First-principles data

Formula, Symmetry, Functional, Density of states within about 0.4 eV of the Fermi level [states/eV per atom]
HfNb2Ru3N6, "P312, #149", WC, 0.499